{"compound": "amorphous In-Ga-O with In:Ga = 1:1", "system": "O atom (bonded to 1 In and 3 Ga; 3.16 Å from the defect) at an O vacancy (charge 0; the missing O was bonded to 3 In and 1 Ga; nearest metals Ga at 1.6 Å, In at 2.1 Å, In at 2.3 Å, In at 2.6 Å and In at 3.2 Å)", "method": "HSE06 on r2SCAN geometries", "remark": "such values missed their lab check; a learned potential made the glass", "¹⁷O quadrupole coupling C_Q (eQV_zz/h) [MHz]": -1.69}